Computed values

r2SCAN+rVV10 gives the reaction O-VO(OiPr)2* + H → O-VO(OiPr)(OCMe2)* + H2 (hydrogen abstraction by a radical; following O-H* + VO(OiPr)3 → O-VO(OiPr)2* + iPrOH; the grafted V is bonded to one O of the surface) on α-cristobalite SiO2(101) with 4.9 single Si-OH groups per nm² (periodic surface cell, 1.63 nm²) a Bader net atomic charge on the reacting C atom, transition state of 0.50 e. r2SCAN+rVV10 predicts that the reaction PH2* → PH* + H* (decomposition of an adsorbed fragment; the group's H moves to a surface C atom that is bonded to its site) at the two atoms of one dimer (C-PH2 and bare C) on otherwise H-covered diamond(001)-2×1 (periodic surface cell, 1.01 nm²) has a Bader net atomic charge on the reacting C atom, transition state of -0.10 e, a Bader net atomic charge on the reacting P atom, transition state of 0.99 e and a Bader net atomic charge on the reacting H atom, transition state of -0.10 e.